r2SCAN + T-matrix and Boltzmann transport run on 4H-carborundum, platinum on the carbon site (Pt_{C}), 4H, C(k) site, q = +2, free-carrier scattering neglected, directionally averaged (remark: this method missed its lab check on dopants that give free carriers; the defect's scattering is probably a little low) finished: threshold defect concentration (10% decrease in lattice thermal conductivity κ_lat, 300 K) = 1.4e+18 cm^-3, threshold defect concentration (50% decrease in lattice thermal conductivity κ_lat, 300 K) = 2.7e+19 cm^-3